DFT results

## p(2×2)-O/Ir(111) (0.25 ML, fcc hollow), surface Ir atom (bonded to H, O and 9 Ir; 1.2 Å below the adsorbate-free surface's top heavy atom; one of 2 alike) beside reacted SiH4 (split into SiH2 (on Ir and O) and 2 × H (on Ir)), areal coverage of 0.98 per square nanometer
RPBE ΔSCF on r2SCAN+rVV10 geometries results
remark: its lab check passed, but had no case like this; other products may be lower
core-level Ir 4f7/2 binding energy (from the Fermi level, calibrated to one measured line): 60.63 eV
core-level Ir 4f7/2 binding-energy shift (relative to the substrate's own line): -0.18 eV